H₂S adsorbed on W(110)-(2×1)-O with 0.5 ML O in threefold hollows, intact molecule, surface coverage 0.88 nm^-2; rev-vdW-DF2 (remark: at best metastable, as a reacted form is lower in r2SCAN+rVV10); shortest bond from adsorbate S to surface W: 2.58 Å